Si5CGe4 in Cm was studied in DFT-PBEsol, where its bulk modulus equals 93 GPa. SrMgNiGa in R3m was studied in SevenNet-l3i5 (machine-learned potential), where its bulk modulus equals 47 GPa.